Within r2SCAN+rVV10, K₄CeY₃Te₈ [R3̄m, No. 166] is found to have an average atomic basin volume of potassium from Bader analysis of 22.3 Å³, an average atomic basin volume of cerium from Bader analysis of 22.6 Å³, an average atomic basin volume of yttrium from Bader analysis of 16.7 Å³ and an average atomic basin volume of tellurium from Bader analysis of 51.1 Å³.
Within r2SCAN+rVV10, Ge₄SeS₃ [P1̄, No. 2] is found to have an incompressibility of 30 GPa.
Ca10Sn6F [I-42m] was studied in r2SCAN, where its interband imaginary permittivity ε″ at 3 eV equals 10 and its interband imaginary permittivity ε″ at 5 eV equals 5.8.
Within r2SCAN, TiTaW₆ [P4/mmm, No. 123] (remark: metallic, and in good metals electrons carry most of the heat) is found to have an electronic thermal conductivity LσT at 300 K (Wiedemann–Franz) of 130 W/m·K, a bulk-to-shear modulus ratio of 2.69, a speed of sound (longitudinal) of 4.89 km/s, a transverse acoustic velocity of 2.44 km/s, a mean sound velocity vm of 2.73 km/s, a Debye temperature θD of 323 K and a minimum lattice thermal conductivity κ_min of 0.85 W/m·K.
Na₂NiSi₄O₁₀ [P1̄, No. 2] was studied in r2SCAN+U, where its incompressibility equals 59 GPa.
Within r2SCAN, Zr₆IrN₄ [Cmcm, No. 63] is found to have a plasma frequency ωp of 3.40 eV, a root-mean-square Fermi velocity of 4.09 ×10⁵ m/s, an electrical resistivity times electron MFP of 18.7 ×10⁻¹⁶ Ω m², a minimum plasma frequency of 2.24 eV, a maximum plasma energy ħω_p of 4.01 eV and a ρ0λ along the best axis of 14.6 ×10⁻¹⁶ Ω m².
Sc₃MgRu [Pmma, No. 51] was studied in r2SCAN, where its calculated density equals 4.03 g/cm3.
Within r2SCAN, SrMg5Au2 [Immm] is found to have a Sr 4d partial density of states at the Fermi level per eV per Sr atom of 0.91 and an Au 5d partial density of states at the Fermi level per eV per Au atom of 0.044.
Within r2SCAN, Ti₃CoRh₂ [P4/mmm, No. 123] is found to have an E_form of -0.7 eV/atom.
Sr₂SnS₄ [Pnma, No. 62] was studied in HSE06, where its calculated smallest direct gap equals 3.55 eV, its calculated band gap with SOC equals 3.53 eV and its calculated smallest same-k valence-to-conduction gap with SOC equals 3.53 eV.
Sc3Au3Sb4 [I-43d] was studied in r2SCAN, where its energy offset between the first and second valence bands equals 0.00 eV.
Within r2SCAN, Na3Pr(BO3)2 [P21/c] is found to have a G-modulus of 29.2 GPa, a Young modulus of 76.3 GPa, a Poisson ratio of 0.31, a calculated density of 3.65 g/cm3, a K of 64.3 GPa and a universal anisotropy factor AU of 1.1.
Within r2SCAN, K₃Cd₁₆ [P4/nnc, No. 126] is found to have an electronic DOS at the Fermi energy of 0.36 per eV per atom.
Within r2SCAN, Ag₄ZnGa₄ [I4/mmm, No. 139] is found to have an electric field gradient Vzz at Ga of -0.54 ×10²¹ V/m², an electric field gradient asymmetry η at the gallium nucleus of 0.81, a magnitude of e²qQ/h at the Ga site of 2.22 MHz and a highest nuclear quadrupole resonance frequency of gallium of 1.23 MHz.
Within r2SCAN+rVV10, Cs₃UNp₂Se₆ [C2/m, No. 12] is found to have a me* of 0.35 m0.
RhPt₉Ga₂ [P4/mmm, No. 123] was studied in r2SCAN, where its gallium 4p occupation number per atom equals 2.1 and its band center ε_4p − EF of occupied Ga states equals -5.11 eV.
Within r2SCAN+U shifted to the HSE06 gap, low-temperature NaTiSi₂O₆ pyroxene is found to have a photon energy at which the direct absorption coefficient reaches 1 μm⁻¹ of 3.18 eV, a calculated offset of the absorption onset above the band gap of 0.19 eV, a photon energy at which the direct absorption coefficient reaches 10 μm⁻¹ of 6.24 eV, a linear absorption coefficient (direct transitions, 589 nm) of 0.00 per μm and a photovoltaic efficiency limit of a 0.5 μm film from direct optical transitions of 1.8 %.
Within r2SCAN+U, CuNi₂O₄ [Fd3̄m, No. 227] is found to have a small-sphere absorption in water over the 400–700 nm range of 32 μm²/μm³ and a small-sphere absorption in water over the 700–1350 nm range of 16 μm²/μm³.
elemental sulfur [C2, No. 5] was studied in r2SCAN+rVV10, where its elastic constant C44 equals 5.5 GPa, its elastic constant C55 equals 15.3 GPa, its elastic constant C66 equals 5.1 GPa, its elastic constant C15 equals -5.7 GPa, its elastic constant C25 equals -1.4 GPa and its elastic constant C35 equals -16.4 GPa.
Within r2SCAN+rVV10, C₉H₁₃NO₆S [P2₁, No. 4] is found to have a G-modulus of 7.3 GPa, a Young modulus of 19.6 GPa, a Poisson ratio of 0.35, a calculated density of 1.59 g/cm3, a K of 20.8 GPa and a universal anisotropy factor AU of 4.3.
Cs₂TcI₅Br [I4mm, No. 107] was studied in r2SCAN+rVV10, where its mn* parallel to the (001) plane equals 2.4 m0 and its me* along c equals 1.3 m0.
Within r2SCAN, V₂RuIr [P2₁/m, No. 11] is found to have an electronic DOS at the Fermi energy of 0.59 per eV per atom.
Within r2SCAN+rVV10, alpha-technetium(III) chloride is found to have a G-modulus of 8.2 GPa, a Young modulus of 21.0 GPa, a Poisson ratio of 0.27, a calculated density of 3.39 g/cm3, a K of 11.8 GPa and a universal anisotropy factor AU of 2.7.
Within r2SCAN, Cr₂Al [I4/mmm, No. 139] is found to have a real part of the dielectric function at 633 nm of 12 and an absorptive part ε2 of the complex permittivity for 633 nm light of 22.
Within r2SCAN, Ba4TiN4 [P-1] is found to have a conduction-band effective mass 28° off the bc-plane normal of 0.55 m0, an electron effective mass at 11° from the b axis of 0.85 m0 and a me* at 7° from [11̄1] of 3.5 m0.
CaAl₂O(BO₃)₂ [R32, No. 155] was studied in r2SCAN, where its average atomic basin volume of calcium from Bader analysis equals 12.1 Å³, its average atomic basin volume of aluminum from Bader analysis equals 3.6 Å³, its average atomic basin volume of boron from Bader analysis equals 1.6 Å³ and its average atomic basin volume of oxygen from Bader analysis equals 17.9 Å³.
CsCO₂F [P2₁/m, No. 11] was studied in r2SCAN, where its energy offset between the first and second valence bands equals 0.00 eV.
Within r2SCAN, MnNi₄Si [C2/m, No. 12] is found to have an average atomic basin volume of manganese from Bader analysis of 9.8 Å³, an average atomic basin volume of nickel from Bader analysis of 11.1 Å³ and an average atomic basin volume of silicon from Bader analysis of 11.5 Å³.
HfZr₅Al₃ [P6₃/mcm, No. 193] was studied in r2SCAN, where its average atomic basin volume of hafnium from Bader analysis equals 19.9 Å³, its average atomic basin volume of zirconium from Bader analysis equals 18.7 Å³ and its average atomic basin volume of aluminum from Bader analysis equals 23.4 Å³.
CoRhSb₂ [Pmma, No. 51] was studied in r2SCAN + spin-orbit coupling, where its Co orbital moment for magnetization along the c axis equals 0.077 μB and its μ_orb of Co (spins ∥ b) equals 0.070 μB.
Within r2SCAN+rVV10, Ca₅GaBi₆ [C2/m, No. 12] is found to have an average atomic basin volume of calcium from Bader analysis of 15.4 Å³, an average atomic basin volume of gallium from Bader analysis of 25.2 Å³ and an average atomic basin volume of bismuth from Bader analysis of 41.7 Å³.
Within r2SCAN+rVV10, Pt₂PTe₂ [P6₃/mmc, No. 194] is found to have a small-sphere absorption in water over the 400–700 nm range of 17 μm²/μm³ and a small-sphere absorption in water over the 700–1350 nm range of 5.2 μm²/μm³.